Simulation summary

compound & space group & case & method & remark & specific surface energy [J/m²] \\
\hline
RbNa₂Bi & #225 & (110)-oriented surface, 14.1 Å thick & r²SCAN & - & 0.34 \\
YHfN₂ & #166 & (11-20)-oriented surface, 6.5 Å thick & HSE06 & doubtful: it includes the strain energy of another functional's geometry & 2.60 \\